amorphous In-Ga-Zn oxide (In:Ga:Zn = 2:3:1), O atom (bonded to 2 In, 1 Ga and 1 Zn at 1.89 to 2.43 Å), defect-free, quenched sample 8 by HSE06 on r2SCAN geometries (remark: such values missed their lab check; a learned potential made the glass) => ¹⁷O QCC (C_Q) -1.73 MHz
cubic HfC (Fm3̄m), B bound to the Hf vacancy, B coordinated by 4 C, host C off-site, including the vacancy formation energy, B supplied by B₂H₆ with H₂ given off, μ_Hf of elemental Hf by PBEsol on rescaled r2SCAN geometries (remark: not checked against measurements) => E_sol (no ZPE) 6.62 eV, energy of dissolution (r2SCAN ZPVE included) 6.28 eV
monoclinic HfO₂ (P2₁/c), defect pair of fluorine replacing oxygen and titanium replacing hafnium, 3-fold Hf-coordinated O site, mean distance 2.08 Å, total magnetic moment 1 μB for q = 0 and 2 μB for q = -1 by HSE06 => (0/−) acceptor level above the valence band 4.94 eV, (0/−) acceptor level below the conduction band 0.78 eV
tetragonal Ru₂Al₃ (I4/mmm), platinum replacing aluminum, most favorable crystallographically distinct site by r2SCAN => Bader charge on Pt -2.14 e, local magnetic moment on Pt 0 Bohr magnetons, trace of the relaxation volume tensor 2.2 Å3, nearest Pt–Al separation 2.53 angstrom, nearest Pt–Ru separation 2.71 angstrom